Simulation summary

* β-Si3N4(0001) with 6.0 NH2 and 6.0 NH per nm², band of the N-H stretch of hydrogen-bonded NH bonded to two Si (mixed with the antisymmetric C-H stretch of CH2 bonded to C and Si; the lower in wavenumber of 2 such; 2 modes per cell) at the reacting site after the step N-H* + Si(nPr)Cl3 → N-Si(nPr)Cl2* + HCl, 1.5 nm² cell: r²SCAN+rVV10 (remark: such values missed their lab check in r2SCAN+rVV10; the product may have lower forms) harmonic vibrational frequency (intensity-weighted average) 3042 cm⁻¹, harmonic frequency ω of the deuterated analog (D for H) 2237 cm⁻¹
* LaAuSb in P63/mmc, No. 194, r2SCAN structure: LAK (remark: without dispersion, so weakly bound layers or chains may lie too far apart; its Fermi surface is small, so slight doping could change this greatly) product of bulk resistivity and electron mean free path for current along a, with constant mean free path 360 ×10⁻¹⁶ Ω m², c-axis ρ₀λ figure of merit in the constant-mean-free-path approximation 636 ×10⁻¹⁶ Ω m², product of bulk resistivity and electron mean free path ρ0λ (constant λ, conductivity averaged over directions) 421 ×10⁻¹⁶ Ω m²
* InGaZnO4 in P2/m, No. 10, defect pair of a gallium antisite on the zinc site and a magnesium dopant on a zinc site, Ga and Zn ordered in rows, charge +1, atom: Mg with 5 O at 1.96 to 2.20 Å, part of the defect: r²SCAN net Bader charge on Mg in the ground state 1.67 e
* a-In–Ga–Zn–O with cation ratio In:Ga:Zn = 1:1:4, O atom (bonded to 4 Zn at 1.92 to 2.03 Å), defect-free, quenched sample 2: r²SCAN (remark: such values missed their lab check; a learned potential made the glass) ¹⁷O quadrupole coupling constant (C_Q) 1.89 MHz, EFG asymmetry parameter η 0.67